Calculated properties

Compound	Space group	Case	Method	Volume per atom [Å³/atom]
orthorhombic Sn5Ge11	Pmm2, orthorhombic	(010)-plane biaxial strain: -1.5%	GFN1-xTB (tight binding)	26.2